Computed values

r2SCAN+rVV10 predicts that LiMnUSe4 in No. 74 has a magnetic moment per atom of 0.86 μ_B/atom.
HSE06 gives BaCuCr2O8 in No. 2 a computed smallest direct band-gap energy Eg,dir of 3.19 eV.
r2SCAN+U+rVV10 shifted to the HSE06 gap gives CuFeI2Cl2 in No. 1 a computed energy difference ΔE (absorption onset minus band gap) of 0.13 eV, a direct absorption onset at α = 10 μm⁻¹ of 2.07 eV, an α_direct at λ = 589 nm of 12 per μm and an ideal PCE at 0.5 μm absorber thickness (direct transitions only) of 22.0 %.
r2SCAN+U+rVV10 shifted to the HSE06 gap gives VBrCl3 in No. 11 a computed energy difference ΔE (absorption onset minus band gap) of 0.96 eV, a direct absorption onset at α = 10 μm⁻¹ of 3.57 eV, an α_direct at λ = 589 nm of 0.11 per μm and an ideal PCE at 0.5 μm absorber thickness (direct transitions only) of 4.2 %.